Calculated properties

MnZrO3 [R-3], neutral H interstitial, 40-atom cell by LDA => net magnetic moment of the simulation cell (spin only) 1 μB, maximum local spin moment 4.690 μB
Al2PAs [R3m], neutral As vacancy, under +1.2% of biaxial strain in the (0001) plane ({111} on the underlying cubic axes), 28-atom cell by r2SCAN+rVV10 => net magnetic moment of the simulation cell (spin only) 1 μB, maximum local spin moment 0.135 μB
ordered Sn₀.₂Si₀.₈ [C2/m], Mg atom occupying a Si lattice site (Mg_Si) (site 4 of 4), 1/24 substitution by LDA => net magnetic moment of the simulation cell (spin only) 0.070 μB, maximum local spin moment 0.003 μB
WSeTe, neutral W-on-Te antisite in a sheet, 36-atom cell by r²SCAN => net magnetic moment of the simulation cell (spin only) 2 μB, maximum local spin moment 0.892 μB
FeH₆Sr₂ [Fm3̄m], neutral H vacancy (V_H), 36 atoms per supercell by r2SCAN+rVV10 => net magnetic moment of the simulation cell (spin only) 1 μB, maximum local spin moment 0.541 μB
GaN₃ScY [P3m1], Ge atom occupying a N lattice site (Ge_N) (next to 3 Ga and 3 Sc), 1/12 substitution by PBE+D2 (remark: doubtful) => net magnetic moment of the simulation cell (spin only) 0.061 μB, maximum local spin moment 0.007 μB
AsSSb₃Se₃Te₂ [Cm], Ti atom occupying a Sb lattice site (Ti_Sb) (next to 2 S, 2 Se and 1 Te), 1/9 substitution by GGA-PBEsol => net magnetic moment of the simulation cell (spin only) 0.932 μB, maximum local spin moment 0.554 μB
Cd₃S₂Se [P3m1], Cl atom occupying a Se lattice site (Cl_Se) (site 2 of 2), x_Cl = 25% by revPBE+D3(BJ) (remark: doubtful) => net magnetic moment of the simulation cell (spin only) 0.166 μB, maximum local spin moment 0.026 μB
hafnium orthosilicate [I4̄m2], B atom occupying a Si lattice site (B_Si), +1% biaxial strain in the (001) plane (indexed on the ordered cell), 1 in 4 by GGA-PBE => net magnetic moment of the simulation cell (spin only) 1 μB, maximum local spin moment 0.127 μB
ordered TaBr₂.₅Cl₁.₅ [Cm], neutral Li interstitial defect (Liᵢ), 30 atoms per supercell by PBE+D3(BJ) => net magnetic moment of the simulation cell (spin only) 0.927 μB, maximum local spin moment 0.122 μB
NbO₅Ta [P2/m], neutral O vacancy (V_O) (site 6 of 6), 28 atoms per supercell by GGA-PBE (remark: doubtful: the moment doesn't fit the electron count, so bands are partly filled on this k-mesh) => net magnetic moment of the simulation cell (spin only) 0.667 μB, maximum local spin moment 0.304 μB
ordered GeAs₀.₅P₀.₅, Si atom occupying an As lattice site (Si_As) (site 3 of 3) in a sheet, x_Si = 16.7% by r²SCAN => net magnetic moment of the simulation cell (spin only) 1 μB, maximum local spin moment 0.228 μB